the reaction Al(Me-amd)Cl* → Al(Me-amd)* + Cl* on Al/Sc-terminated Al3Sc(111), Me-amd: N,N'-dimethylacetamidinate / optB88-vdW//rev-vdW-DF2 (remark: the same calculation in rev-vdW-DF2 missed its lab check) / forward barrier Ea,fwd, referenced to the adsorbed reactant 0.32 eV
the reaction Co(CH3CH(CH3)NCHCNCH(CH3)CH3)* → Co* + CH3CH(CH3)NCHCNCH(CH3)CH3* on Co/Si-terminated CoSi(100) / rev-vdW-DF2 (remark: this method missed its lab check) / forward barrier Ea,fwd, referenced to the adsorbed reactant 1.19 eV
CH3CHCH3* ⟶ CH3CHCH2* + H* at the Al-terminated (110) facet of γ-phase TiAl / optB88-vdW//rev-vdW-DF2 (remark: the same calculation in rev-vdW-DF2 missed its lab check) / forward barrier Ea,fwd, referenced to the adsorbed reactant 1.01 eV
the reaction CH3CH2C* → CH3CHC* + H* on Ru(10-15) / optB88-vdW//rev-vdW-DF2 (remark: the same calculation in rev-vdW-DF2 missed its lab check) / forward barrier Ea,fwd, referenced to the adsorbed reactant 0.40 eV
CH3NH2_ad → CH2NH2_ad + H_ad on δ-Ni2Si (100) (Ni-terminated, axes b < a < c) / RPBE//rev-vdW-DF2 / forward barrier Ea,fwd, referenced to the adsorbed reactant 1.23 eV / TS energy vs. gas-phase reactant 0.37 eV
the reaction CCH2CH2C* → 2 CH2C* on Ir(111) / r2SCAN+rVV10//rev-vdW-DF2 (remark: the same calculation in rev-vdW-DF2 missed its lab check) / forward barrier Ea,fwd, referenced to the adsorbed reactant 1.64 eV
surface reaction CH3N* → CH3* + N* on the Si-terminated IrSi(011) surface (axes b < a < c) / rev-vdW-DF2 (remark: this method missed its lab check) / forward barrier Ea,fwd, referenced to the adsorbed reactant 2.08 eV
cyclo[CH2CH2CH2CHCH]* ⟶ cyclo[CH2CH2CHCHCH]* + H* on Al3Ti(110) with Al termination / rev-vdW-DF2 (remark: this method missed its lab check) / forward barrier Ea,fwd, referenced to the adsorbed reactant 1.06 eV / TS energy vs. gas-phase reactant 0.53 eV